Simulation summary

Formula; Space group; Case; Method; Remark; Result
L12 CoPt3; -; Co-site Zn, on 1 of 8 sublattice sites; r²SCAN; -; "mean density of states in a window of roughly ±0.4 eV centred on E_F 0.795 states/eV per atom; spin polarization near E_F -16.59 %; maximum site-projected spin moment 2.276 Bohr magnetons"
Nb4AlC2As; P-6m2, hexagonal; neutral antisite As on the Nb sublattice (site 2 of 2), 32-atom supercell, referenced to the pure elements; DFT-LDA; doubtful: it includes the strain energy of another functional's geometry; E_f 4.03 eV
Sr4Sn2Bi5; P-1, triclinic; neutral Sn monovacancy, periodic cell with 33 atoms; HISS; -; mean density of states in a window of roughly ±0.4 eV centred on E_F 0.370 states/eV per atom
CsIrS2; P63/mmc; neutral S vacancy, 32-atom cell, from the pure elements; r²SCAN; -; E_f 3.28 eV
ZnSiO3 (zinc metasilicate); R3c, rhombohedral; -; r²SCAN; -; m_e* 0.34 m_0
Fe2Co2Al7; C2/m; -; r²SCAN; -; magnetic moment per atom 0.46 μB/atom
Ta2Ni3Zn; P63/mmc, hexagonal; (10-10) surface, 12.6 Å thick; GGA-PBEsol; -; mean density of states in a window of roughly ±0.2 eV centred on E_F 1.091 states/eV per atom
Nb4GeC2Sb; P-6m2, hexagonal; -; HSE; doubtful: it includes the strain energy of another functional's geometry; ΔH_f -0.60 eV per atom
BaSn2Ge2; I4/mmm, tetragonal; (100) surface, 4.9 Å thick; HSEsol; -; work function Φ 3.60 eV
BaZnSi; P63/mmc, hexagonal; Si-site Ga, with 12.5% gallium; HISS; -; mean density of states in a window of roughly ±0.4 eV centred on E_F 0.249 states/eV per atom
PtNi2CuAl4; Pmmm; Mn substituting for Ni (site 2 of 2), 1 in 8; vdW-DF-cx; -; mean density of states in a window of roughly ±0.4 eV centred on E_F 0.353 states/eV per atom
Sc2NbB6; P6/mmm; C substituting for B, 8.33% C; r2SCAN+rVV10; doubtful: the average over energy may be far from the value at the Fermi level itself, and can even change the other way; mean density of states in a window of roughly ±0.4 eV centred on E_F 0.112 states/eV per atom
Bi3Sb2Te2; C2/m, monoclinic; -; r²SCAN; -; ΔH_f -0.04 eV per atom
SnPt3SSe7; P3m1; neutral O interstitial, 48-atom cell, from the pure elements; OFR2; doubtful: it includes the strain energy of another functional's geometry; E_f -0.46 eV
Nb5B2P; I4/mcm; Se substituting for P, 25% Se; r²SCAN; -; mean density of states in a window of roughly ±0.4 eV centred on E_F 0.286 states/eV per atom
Hg3ZnS2Se2; Pmm2, orthorhombic; S-site P (next to 4 Hg), on 1 of 8 sublattice sites; HSE; -; substitutional energy 1.74 eV
SrPdZnSn2; -; (100) film, about 9 Å thick (on the ordered crystal's own axes); HSE12s+SOC; doubtful; mean density of states in a window of roughly ±0.2 eV centred on E_F 0.459 states/eV per atom
RhPt2; I4/mmm, tetragonal; -; r2SCAN+D3(BJ); -; mean density of states in a window of roughly ±0.4 eV centred on E_F 1.523 states/eV per atom
ordered ZnS0.6Se0.4; Imm2, orthorhombic; (100) surface, 7.7 Å thick; GGA-PBEsol; -; VBM depth below vacuum 5.90 eV
CuSiO3; Pmma; Nb substituting for Si, 25% Nb; r²SCAN; not the ground state; "net spin magnetisation per cell 3 Bohr magnetons; maximum site-projected spin moment 0.559 Bohr magnetons"
HfNiGa; P-62m, hexagonal; (10-10) surface, 11.8 Å thick; HSE; doubtful: it includes the strain energy of another functional's geometry; specific surface energy 2.37 J/m^2
HfZrTi2As2; Cmcm, orthorhombic; -; PET-MAD-S 1.6 (machine-learned potential); -; "Voigt–Reuss–Hill shear modulus 60.07 GPa; Young's modulus (Voigt–Reuss–Hill average) 155.2 GPa; isotropic Poisson ratio (VRH) 0.292; longitudinal wave velocity of the polycrystalline aggregate 5.007 km/s; transverse acoustic velocity v_T in polycrystalline form 2.715 km/s; Θ_D (elastic) 347.4 K"
Zr3GeO8; P-43m, cubic; -; GGA-PBEsol; -; m_e* 2.05 m_0
Pd5S2; C2/c, monoclinic; (001) surface, 5.3 Å thick; HSE; doubtful: it includes the strain energy of another functional's geometry; specific surface energy 0.65 J/m^2